{"formula": "HfC", "sg": "Fm-3m", "case": "Re migration by the vacancy mechanism, on Hf's site, paired with a vacancy of Hf", "xc": "DFT (r2SCAN)", "Bader charge of Re (at the transition state) [e]": 0.54, "magnetic moment of Re (at the transition state) [μB]": 0, "relaxation volume (at the transition state) [Å³]": -2.6, "shortest Re-C distance (at the transition state) [Å]": 1.84}
{"formula": "single Re atom on freestanding monolayer 1H-WSe2 with an O_Se substitutional defect in the upper face", "case": "initial adsorption site, atom arriving from below", "xc": "r²SCAN+rVV10", "Bader charge of Re [e]": 0.44, "Hirshfeld moment of Re [μB]": 0.42, "net spin moment [μB]": 1, "shortest Re-W distance [Å]": 2.23, "shortest Re-Se distance [Å]": 2.35}